DFT results

Task: estimate the harmonic transition-state theory on optB88-vdW//rev-vdW-DF2 result for the reaction IrF6* → IrF5* + F* on Ir(211) precovered with 5.5 H per nm² (1.09 nm² cell) (remark: the same calculation in rev-vdW-DF2 missed its lab check on clean surfaces' barriers; may be too fast, as any rise to the separated fragments isn't counted).
Answer: log10(k_1/s⁻¹), forward step, T = 200 °C 9.1, log10(k_1/s⁻¹), forward step, T = 300 °C 9.7, log10(k_1/s⁻¹), forward step, T = 400 °C 10.1 and log10 of the probability of reaction per impinging gas molecule at 300 °C, provided the layer does not block it 0.0